First-principles data

crystal; space group; case; method; remark; electron affinity χ [eV]
Cd₃Hg₂Se₂Te₃ (010); Cm, no. 8; 4.5 Å slab; PBEsol; -; 3.76
ZnPSeS₂; -; Se(S) (q = 0) center in a sheet, 30 atoms per supercell; PBEsol; -; 3.81
ferruccite (NaBF₄); -; (100) facet, 3.4 Å slab; r2SCAN; -; 0.99
KO₃Br (112̄0); R3m, no. 160; 5.9 Å slab; PBEsol; -; 2.28
SrOsO3; C2/m; (001) surface, 12.3 Å film; LDA; -; 3.95
Sc₂GeTe₄ (001); P1̄, no. 2; 19.2 Å slab; OFR2; -; 4.58
Pb4SnS5; I4/m; (110) surface, 19.7 Å film; HISS; -; 3.39
Fr₄OCl₂ (100); I4/mmm, no. 139; 11.6 Å slab; PBEsol; -; 1.49
BiPO₄ (100); Cmcm, no. 63; 7.0 Å slab; r2SCAN; -; 1.92
Hf₃Zr₂S₅Se₅; Cm, no. 8; 2D form, 2 ML; rev-vdW-DF2; -; 5.37
AuAlS₂ (110); P2/c, no. 13; 12.6 Å slab; optPBE-vdW; -; 5.05
SnPt3S8; -; neutral Sn-on-Pt antisite (site 1 of 2) in a sheet, 36-atom cell; r2SCAN; -; 4.72
WMoS2Te2; -; neutral W vacancy in a sheet, 36-atom cell; LDA; doubtful; 4.49
CdSnGe₂O₆ (001); C2/c, no. 15; 10.5 Å slab; SG4; -; 3.84
double perovskite Ca₂CrSbO₆ (010); -; 11.0 Å slab; WC; -; 4.45
CdSnCl6; R-3; (10-10) surface, 9.0 Å film; HSE12; -; 5.51
Al₂S₃ (100); C2/m, no. 12; 7.4 Å slab; LAK; -; 4.20
wurtz-stannite Ag₂ZnSiS₄ (110); -; 10.0 Å slab; PBEsol; -; 3.64
Cd₂HgTe₃ (100); Pmn2₁, no. 31; 9.2 Å slab; HISS; -; 3.79
CsSrBi (101); P4/nmm, no. 129; 9.6 Å slab; HSE06; -; 1.71
RbTlS (112̄0); P3m1, no. 156; 8.6 Å slab; HISS; -; 1.58
Ba₂GaSe (001); Cmcm, no. 63; 4.5 Å slab; vdW-DF-cx; -; 1.14
AlSiO₃ (101̄0); P3̄1m, no. 162; 8.2 Å slab; HISS; -; 1.47
CsAu₂P (110); Cmcm, no. 63; 8.7 Å slab; HSE06; -; 2.47